Simulation summary

At the r2SCAN ΔSCF on r2SCAN+rVV10 geometries level, a Cl atom (bonded to Al; accepting 2 H bonds from O) of intact adsorbed AlMe2Cl on α-cristobalite SiO2 (101) with silanol number α_OH = 4.9 nm⁻² (single silanols) (coverage 0.61 per nm²) (remark: not checked against measurements) shows a core-level Cl 2p3/2 binding-energy shift (relative to Cl bonded to Al in gaseous AlMe2Cl) of -0.72 eV, an initial-state part of the Cl 2p3/2 shift (relative to Cl bonded to Al in gaseous AlMe2Cl) of 0.09 eV and a final-state (screening) part of the Cl 2p3/2 shift (relative to Cl bonded to Al in gaseous AlMe2Cl) of -0.81 eV.